Formula & Case & Functional & Remark & Distance between the attacked Mg and the leaving O [Å] & Distance from the molecule-derived F to the attacked Mg site [Å] & Distance between the attacking molecule's fluorine and the transferring hydrogen [Å] & Distance between the leaving O and the transferred H [Å] \\
\hline
amorphous-phase MgAl$_2$O$_4$ & reaction Mg-O + HF → Mg-F + H-O of one molecule with one Mg-O bond, product configuration, at one 2.01 Å Mg–O bond chosen for a low transition state, attacked Mg bonded to 5 O, leaving O bonded to 2 Al and 1 Mg at 98° and 151° to it & r²SCAN+rVV10 & a learned potential made the glass; other bonds change too; the attacked bond doesn't fully break & 2.22 & 1.97 & 3.02 & 1.04 \\